DFT results

| Compound | Symmetry | System | Functional | Result |
|---|---|---|---|---|
| (100)-oriented cubic AcSe surface | Fm-3m | - | GGA-PBE | work function 2.3 eV |
| Np2N2Se | P-3m1 | - | r²SCAN | largest atomic moment 2.53 μB; magnetisation 0.00 T; lead of parallel spins over the best other order -49 meV per magnetic atom |
| HfNF | R-3m | - | r²SCAN+rVV10 | calculated least direct gap 2.84 eV |
| P in Si(001) (strain −2%, Δμ_Br = 0 eV) | - | - | r²SCAN | clearing potential -1.04 eV; mean surface stress 0.00437 N/m; distance to a phase boundary 1 eV |
| rhombohedral MoPoO6 | R-3 | - | r²SCAN+U | calculated least direct gap 1.31 eV |
| Cs2TeF6 | P63mc | - | HSE | calculated least direct gap 5.67 eV |
| orthorhombic NaThIr | Cmcm | - | r²SCAN+rVV10 | volume 28 Å³ per atom |
| IrSbTe | P213 | (100) surface | RPBE | adsorption energy of C by RPBE 3.70 eV; adsorption energy of CH3 by RPBE 0.83 eV; adsorption energy of C less that of CH3 by RPBE 2.87 eV |
| rhombohedral La(SO4)Br | R3m | - | r²SCAN+D3 | calculated band gap 3.5 eV |
| double perovskite Ca2LuNbO6 | - | - | r²SCAN | volume 13 Å³ per atom |
| rhombohedral SnGeTe2 | R3m | - | r²SCAN+rVV10 | density 6.27 g/cm³; energy above competing phases 28 meV/atom; cohesive energy 3.28 eV/atom |
| orthorhombic BaErO2F | Pnma | - | r²SCAN | density 7.11 g/cm³ |